DFT results

## clean (001) surface of monoclinic WO3, ordered monolayer of the carboxylic acid C7H6O2 (R-COOH → RCOO* + H*, R = phenyl, H* on a surface anion), molecular coverage 3.69 nm⁻², 2 per periodic cell
rev-vdW-DF2 results
remark: this kind of calculation missed its lab check; such tilts were far too large; protons moved, so the layer isn't quite the equation's product
mean tilt of the tails from the surface normal: 40.5 degrees